Fe-Rh-Pt compound Fe₂RhPt (P4/mmm) / r2SCAN meta-GGA / mean Bader basin volume (Fe): 10.1 Å³ / mean Bader basin volume (Rh): 16.1 Å³ / mean Bader basin volume (Pt): 18.0 Å³
VCoSi (vanadium cobalt silicide) (P2₁/m) / r2SCAN meta-GGA / magnetic moment: 0.00 μB/atom